| formula | space group | system | theory | remark | result |
|---|---|---|---|---|---|
| Ce2NiN3 | Immm | - | r²SCAN | - | density 7.99 g/cm³; energy above competing phases -81 meV/atom; cohesive energy 5.81 eV/atom; states at Fermi level 0.62 per eV per atom |
| TaNb15B16 | Cmm2 | (010)-oriented surface | r²SCAN | - | surface energy 3.32 J/m² |
| Ba3Sc2O6 | I4/mmm | - | r²SCAN+rVV10 | - | electron effective mass 1.10 electron masses |
| wurtzite CdTe | P63mc | interstitial C | r²SCAN | - | binding energy of one added C atom -5.08 eV; volume that one added C atom takes up -4.6 Å³; change of the cell's net moment with one C atom added 0.00 μB |
| Ga4SnSb2Te | I-42m | interstitial O | the study of a defect (r²SCAN+rVV10, against HSE06's band edges) | - | defect's formation energy in mid-gap, under the growth that favours it 1.86 eV; interstitial's formation energy in mid-gap, from its element -1.73 eV |
| CdInAsS | Pca21 | - | r²SCAN+rVV10 | - | magnetic moment 0.00 μB per atom |
| Nb2Co12P7 | P-6 | (12-31) surface | the study of a molecule's splitting in DFT (r²SCAN, on a path from the gas that only a learned potential relaxed) | on the CoP2 side of (12−31) | barrier to splitting gaseous H2 in r2SCAN 0 eV |
| Gd2W4O15 | P2_1/c | - | r²SCAN | the magnetic order is undecided | largest atomic moment 6.87 μB; magnetisation 0.00 T; lead of parallel spins over the best other order 0.0 meV per magnetic atom |
| PrYMg4 | F-43m | (111)-oriented surface | r²SCAN | - | adsorption energy of whole H2 in r2SCAN -0.15 eV |
| Sr3Ca4Co4Ge(PO4)8 | P1 | - | r²SCAN+U | - | bulk modulus 78 GPa |
| GeSeS | P2_1/c | (100)-oriented surface | r²SCAN+rVV10 | - | surface energy 0.13 J/m² |
| Sc4As3 | I-43d | (332)-oriented surface | r²SCAN | - | surface energy 1.26 J/m² |